Simulation summary

AsGa4NP2 in R3m, No. 160, at 6 GPa
functional: HSE06
average volume per atom: 17.6 Å³/atom

SnHfO3 in R3m, started as R3c
functional: r²SCAN
average high-frequency dielectric constant: 5.208
direction-averaged n(0): 2.282
ne − no: -0.089

Cd2HgMgSe4 in Pmm2, No. 25
functional: HSE06
lowest zone-center optical phonon frequency (negative if imaginary): 29.50 cm⁻¹

Al2BaCd2 in I4/mmm, No. 139
functional: GGA-PBEsol
product of resistivity and electron mean free path in the ab plane: 12.30 10⁻¹⁶ Ω m²
(ρλ)_c: 20.29 10⁻¹⁶ Ω m²
νH: 0.301
longitudinal wave speed cL in a polycrystal: 3.788 km/s
aggregate shear-wave velocity VS: 2.021 km/s
elastic Debye temperature θD: 230.2 K

Rh2Sn2Sr in I4/mmm, No. 139
functional: r2SCAN+SOC
DOS within ~0.2 eV of EF: 0.367 states/eV per atom

4H-silicon carbide in P63mc, No. 186, -3.6% biaxial (0001) strain at constant perpendicular cell length
functional: PBEsol+D3(BJ)
E_strain: 58.45 meV/atom
mean in-plane stress σ∥ (positive = tensile): -26.48 GPa

CaIn4La in Imm2, No. 44
functional: r2SCAN+SOC
DOS within ~0.2 eV of EF: 0.509 states/eV per atom

Ga2HgS2Se2 in C2, No. 5, at 1 GPa
functional: r²SCAN
unit-cell parameter a: 7.898 Å
unit-cell parameter b: 10.46 Å
c: 5.607 Å
crystallographic density Dx: 5.573 g/cm3
mean nearest-neighbour distance: 2.360 Å
distance from gallium to the furthest atom in its first coordination sphere: 2.409 Å

Pb4S2SeTe in P4mm, No. 99
functional: PET-MAD-S 1.6 (machine-learned potential)
average volume per atom: 29.9 Å³/atom

AgAu3In2Y2 in P-4m2, No. 115
functional: GGA-PBEsol
DOS within ~0.4 eV of EF: 0.384 states/eV per atom
Voigt–Reuss–Hill shear modulus: 25.93 GPa
polycrystalline Young's modulus (Hill): 71.72 GPa
highest Gamma-point phonon wavenumber of the calculated cell: 172.1 cm⁻¹
mixing energy relative to YAg2In and YAu2In in the Fm-3m structure: -6.088 meV/atom
νH: 0.383

CdSiP2 in I-42d
functional: PET-OMAD-S (machine-learned potential)
lowest zone-center optical phonon frequency (negative if imaginary): 62.29 cm⁻¹

C2MoSiTi2 in P3m1, No. 156
functional: HSE06
DOS within ~0.4 eV of EF: 0.315 states/eV per atom